DFT results

(110) Nb3Rh surface (Fm-3m), 4.5 Å thick layer | HISS+SOC (remark: doubtful: it includes the strain energy of another functional's geometry) | surface energy γ 2.44 J m-2
GeS2 (I-42d), substitutional Fe on the Ge site, on 1 of 16 sublattice sites | HSE06 | substitutional energy 1.24 eV
Sr2Mg5Si3 (P4mm) | r²SCAN | unit cell dimension a 4.492 Å | unit cell dimension c 11.90 Å
(100) PdAu4In surface (C2/m), 8.7 Å thick layer | LDA | work function Φ 5.06 eV
(010) Y4SnTe4 surface (C2/m), 6.4 Å thick layer | SCAN+rVV10 (remark: doubtful: it includes the strain energy of another functional's geometry) | surface energy γ 0.98 J m-2
K2YSbS4 (P2/m), neutral S vacancy (next to 2 Sb and 1 Y), cell size N_atoms = 32 | ωB97X | calculated widest DOS gap near the Fermi level EF 5.915 eV | calculated HOMO-LUMO energy gap ΔEHL 5.915 eV
La3Pt4Zn2Cd2 (Imm2) | vdW-DF-cx | N(E) within ~0.4 eV of EF 0.532 states/eV per atom
RbAlPH (P6_3mc) | r2SCAN+rVV10 (remark: doubtful: it includes the strain energy of another functional's geometry) | ΔEf -0.60 eV atom⁻¹
IrPd3As8 (R-3), P substituting for As (next to 1 As and 3 Pd), 1 in 16 | PBEsol | N(E) within ~0.4 eV of EF 0.314 states/eV per atom
ZrSn3S7Se (P1), substitutional As on the S site (site 3 of 7), on 1 of 14 sublattice sites | rVV10 (remark: doubtful: the moment doesn't fit the electron count, so bands are partly filled on this k-mesh) | total magnetization of the cell 0.750 μ_B | largest local magnetic moment (spin contribution) 0.244 μ_B
BaSr, (10-10) film, about 11 Å thick | PBEsol | N(E) within ~0.2 eV of EF 1.762 states/eV per atom
HfTa2Al2 (P4/mbm) | MACE-MPA-0 (machine-learned potential) | bulk modulus 180 GPa
Rb2NaRuF6 (Fm-3m) | HSE06 | largest local magnetic moment (spin contribution) 0.881 μ_B
In4P2AsSb (Cm), substitutional Si on the P site (site 3 of 4), on 1 of 8 sublattice sites | HSE06 | calculated widest DOS gap near the Fermi level EF 0.448 eV | calculated HOMO-LUMO energy gap ΔEHL 0.000 eV
(010) BaAgF6 surface (C2/m), 7.7 Å thick layer | LDA | N(E) within ~0.2 eV of EF 0.495 states/eV per atom
MnBeTe2 (Cm) | HSE06 (remark: not the ground state) | Debye temperature from elastic wave velocities 237.1 K